First-principles data

formula; system; method; work function φ [eV]
ordered CdTe0.75Se0.25; ultrathin sheet; DFT-LDA; 5.04